Compound	Symmetry	System	lab value	Functional	Theoretical direct band gap [eV]
Cd4Pb2SSe5	P3m1	on the lattice of Cd4Hg2SSe5	-	rev-vdW-DF2	1.142
Ba2Sr2P2O	I4/mmm	+2% biaxial strain in the (001) plane	-	GW (G0W0 from r2SCAN)	1.554
zinc monoselenide	-	[110], [001] shear strain component = +5.4%	unstrained ZnSe (F-43m): band gap = 2.8 eV (0 K)	HSE06	2.242
K₂ScSbTe₃S	Pm, no. 6	uniaxial strain ε = -2.4% along [001]	-	HSE06	2.023
2H-WTe2	P63/mmc	-	-	B3PW91	1.825
KGeP	P3m1	-	-	GW (G0W0 from HSE06)	1.797
B₅N₄P	I4̄, no. 82	uniaxial strain ε = +1.6% along [001]	-	SOGGA11-X	6.717
Ga₃AlP₃Sb	Cm, no. 8	-	-	HLE16	1.156
Mg₂HgZn₅Se₈	P3m1, no. 156	-	-	DD-RSH-CAM	2.039
AgSiSb	R3m, no. 160	-	-	r2SCAN	1.718
SrAgRhH6	F-43m	on the lattice of CaAgRhH6	-	HSE06	4.620
Al₂B₃N₅	Imm2, no. 44	-	-	HSE06	4.612